Simulation summary

Formula; Symmetry; Case; Functional; Remark; Electronic density of states near the Fermi level (within about 0.4 eV) [states/eV per atom]
InAg2; P-6m2; Al_In center (site 1 of 3), substituted fraction x = 1/16; r2SCAN+SOC; doubtful; 0.244